When Cu₂MnTe₂ in F4̄3m is calculated with DFT (r2SCAN), the magnetization M is 0.00 Bohr magnetons per atom.

When Sn₄Sb₂P in R3̄m is calculated with r2SCAN+rVV10, the magnetization M is 0.00 Bohr magnetons per atom.

We ran hybrid DFT (HSE06) on Ag₁₆In₇SbB₈S₃₂ in I4̄ and found that its magnetization M is 0.00 Bohr magnetons per atom.

We ran r2SCANh on YIn₈Ga₁₆Al₇O₄₈ in C2 and found that its magnetization M is 0.00 Bohr magnetons per atom.

When double perovskite La₂MgGeO₆ is calculated with DFT (r2SCAN), the magnetization M is 0.00 Bohr magnetons per atom.

When Ca₂Ir₂O₇ in Imma is calculated with DFT (r2SCAN) (remark: the magnetic order is undecided), the magnetization M is 0.07 Bohr magnetons per atom.

We ran B3LYP on Mg₈Hg₇SnO₁₆ in C2/m and found that its magnetization M is 0.00 Bohr magnetons per atom.

When Tl₂BaO₂ in R3̄m is calculated with DFT (r2SCAN), the magnetization M is 0.00 Bohr magnetons per atom.

We ran r2SCAN+rVV10 on Ba₃In₂Sb₄ in Pnnm and found that its magnetization M is 0.00 Bohr magnetons per atom.

We ran DFT (r2SCAN) on NbOs in Pm3̄m and found that its magnetization M is 0.00 Bohr magnetons per atom.

We ran DFT (r2SCAN) on ordered Sr₀.₅Ca₀.₅O₂ in P4/mmm and found that its magnetization M is 0.00 Bohr magnetons per atom.

We ran DFT (r2SCAN) on Mg₁₆Cr₇NbN₂₄ in Pm (remark: the magnetic order is undecided) and found that its magnetization M is 0.15 Bohr magnetons per atom.

We ran r2SCAN+rVV10 on AgPt₂Se₄ in P2/m and found that its magnetization M is 0.00 Bohr magnetons per atom.

When Sc₆Te₂Se in C2/m is calculated with r2SCAN+rVV10, the magnetization M is 0.00 Bohr magnetons per atom.

When PuAl3 in Pm-3m is calculated with DFT (r2SCAN), the magnetization M is 0.00 Bohr magnetons per atom.

We ran DFT (r2SCAN) on Sc2Co12Si7 in P-6 (remark: the magnetic order is undecided) and found that its magnetization M is 0.00 Bohr magnetons per atom.

We ran r2SCAN+rVV10 on Ca₈Ga₂Al in C2/m (remark: the magnetic order is undecided) and found that its magnetization M is 0.07 Bohr magnetons per atom.

When Sr₂₃Hf₄RuO₃₂ in Cmmm is calculated with r2SCAN0, the magnetization M is 0.00 Bohr magnetons per atom.

When La₃Si₆N₁₁ in P4bm is calculated with r2SCAN+rVV10, the magnetization M is 0.00 Bohr magnetons per atom.

When monazite holmium phosphate is calculated with hybrid DFT (HSE06) (remark: 4f moments left out), the magnetization M is 0.00 Bohr magnetons per atom.

When Ti₃Mn₂Rh in P3̄m1 is calculated with DFT (r2SCAN), the magnetization M is 0.09 Bohr magnetons per atom.

We ran hybrid DFT (HSE06) on HgGaSbTe in Pmn2₁ and found that its magnetization M is 0.00 Bohr magnetons per atom.

We ran DFT (r2SCAN) on L12 YTl₃ and found that its magnetization M is 0.00 Bohr magnetons per atom.

When Nb₄Cu₃ in P6/mmm is calculated with DFT (r2SCAN), the magnetization M is 0.00 Bohr magnetons per atom.

We ran r2SCAN+rVV10 on C₁₂F₁₂ in P6₃/m and found that its magnetization M is 0.00 Bohr magnetons per atom.

When ScAl(BO₃)₂ in R3̄ is calculated with DFT (r2SCAN), the magnetization M is 0.00 Bohr magnetons per atom.

When Ti4MoCo3 in P4/mmm is calculated with DFT (r2SCAN) (remark: the magnetic order is undecided), the magnetization M is 0.26 Bohr magnetons per atom.

When La11ScIn8Ga12O48 in C2 is calculated with r2SCANh, the magnetization M is 0.00 Bohr magnetons per atom.

When Ti₃Pt₇ in C2/m is calculated with DFT (r2SCAN), the magnetization M is 0.00 Bohr magnetons per atom.

We ran hybrid DFT (HSE06) on Mn₁₆PdCr₇O₃₂ in P1 (remark: the magnetic order is undecided) and found that its magnetization M is 0.39 Bohr magnetons per atom.

When NaAg₇Cd₄Si₄Te₈Se₈ in P1 is calculated with r2SCAN+rVV10, the magnetization M is 0.00 Bohr magnetons per atom.

When Co₂TaTe₂ in Pbam is calculated with r2SCAN+rVV10, the magnetization M is 0.00 Bohr magnetons per atom.